Calculated properties

At the ωB97M-V with measured sublimation enthalpies level, the reaction WF6(g) + 2 NH3(g) → W(s) + N2(g) + 6 HF(g) (remark: this method missed its lab check) shows a 298 K reaction enthalpy of 2.96 eV. According to ωB97M(2) with measured sublimation enthalpies, the reaction Cu(hfac)2(g) + 21/4 O3(g) → Cu(s) + 5/2 CF4(g) + 7/4 CO2(g) + 23/4 CO(g) + 21/4 O2(g) + 2 HF(g) (hfac: hexafluoroacetylacetonate) (remark: the same calculation in ωB97M-V missed its lab check) has a 298 K reaction enthalpy of -20.63 eV. At the ωB97M(2) with measured sublimation enthalpies level, the reaction Ir(hfac)(CO)2(g) + 15/2 H2O2(g) → Ir(s) + 7 CO2(g) + 5 H2O(g) + 6 HF(g) (hfac: hexafluoroacetylacetonate) (remark: the same calculation in ωB97M-V missed its lab check) shows a 298 K reaction enthalpy of -27.40 eV. At the ωB97M-V with measured sublimation enthalpies and rev-vdW-DF2's formation energy of the solid level, the reaction 5 Al(CH3CH(CH2)CH3)3(g) + TiI4(g) → TiAl(s) + 4 Al(CH3CH(CH2)CH3)2I(g) + 7 CH3C(CH2)CH3(g) + 7/2 H2(g) (remark: this method missed its lab check) shows a 298 K reaction enthalpy of 2.61 eV. According to CCSD(T) with measured sublimation enthalpies, the reaction RhF6(g) + (CH3)3CNH2(g) → Rh(s) + CH3CCH(g) + HCN(g) + 6 HF(g) has a 298 K reaction enthalpy of -6.14 eV. According to ωB97M-V with measured sublimation enthalpies, the reaction Ni(Me-amd)2(g) + 4 (CH3)2NNH2(g) → Ni(s) + 2 C2H2(g) + 12 HCN(g) + 17 H2(g) (Me-amd: N,N'-dimethylacetamidinate) (remark: this method missed its lab check) has a 298 K reaction enthalpy of 18.01 eV. According to CCSD(T) with measured sublimation enthalpies and rev-vdW-DF2's formation energy of the solid, the reaction 5 AlH3(N(CH3)3)(g) + 2 NiCp(NO)(g) → Ni2Al3(s) + 2 AlCp(g) + 5 N(CH3)3(g) + 5/2 H2(g) + 2 NH3(g) + 2 H2O(g) has a 298 K reaction enthalpy of -7.32 eV. According to ωB97M-V with measured sublimation enthalpies and rev-vdW-DF2's formation energy of the solid, the reaction Sc(Me-amd)3(g) + 3 SiH2I2(g) → ScSi(s) + 2 SiHI3(g) + 4 C2H2(g) + 4 HCN(g) + 19/2 H2(g) + N2(g) (Me-amd: N,N'-dimethylacetamidinate) (remark: this method missed its lab check) has a 298 K reaction enthalpy of 17.74 eV.